Calculated properties

Formula; Symmetry; System; observed; Method; Remark; Result
InSiTe3; -; two-dimensional (2D) nanosheet, biaxially strained in plane by -1.5%; -; GLLB-SC; -; theoretical E_g (direct) 1.584 eV
TiZrCr; Imma, #74; -; -; PBEsol; -; enthalpy of formation 0.1 eV atom⁻¹
AgCuZnSnSe4; P1, #1; -; -; PBEsol; -; energy difference ΔE with respect to the I-4 ordered configuration -3.065 meV/atom
TiPt2Al5; P2/m, #10; -; -; r2SCAN; -; average distance from the Pt site to its 12 nearest neighbors 2.773 Å
P4SO6; P2_1/c, #14; under 1 GPa pressure; -; r2SCAN+D3(BJ); -; "lattice constant a 8.062 Å; unit-cell parameter b 8.867 Å; lattice parameter c 9.209 Å; crystal density 2.542 g/cc; mean nearest-neighbour (NN) spacing 1.646 Å; d_min(P–first shell) 1.592 Å"
C4N5S3; P-1, #2; under 6 GPa pressure; -; r2SCAN+D3(BJ); -; "maximum distance from S to its first-shell neighbors 1.713 Å; change in cell volume -17.00 %"
FePd2Cu; I4/mmm, #139; two-up, two-down spin sequence; -; LDA; -; magnetic moment 0.0 Bohr magnetons per atom
MgAgAs-type ErNiSb; -; -; a = 6.247 Å (half-Heusler, MgAgAs type); PBEsol; -; "crystal density 9.454 g/cc; mean nearest-neighbour (NN) spacing 2.707 Å; lattice constant a 6.251 Å; average distance from the Sb site to its 4 nearest neighbors 2.707 Å"
SnZn4Se4Te; R3m, #160; -; -; r2SCAN+rVV10; -; cell volume per atom 21 A^3/atom
Ni8Cd; I4/mmm, #139; -; -; PBEsol; -; cell volume per atom 11 A^3/atom
CrCu5; Cmmm; -; -; r2SCAN+rVV10; doubtful: it includes the strain energy of another functional's geometry; enthalpy of formation 0.1 eV atom⁻¹
SnC6Si; Amm2; -2% uniaxial strain along [010]; -; mBEEF; doubtful: the k-mesh, or the interpolation on it, may be too coarse; "optical reflectivity at a wavelength of 589 nm 14.62 %; refractive index at a wavelength of 589 nm 1.696; k at 589 nm 0.823"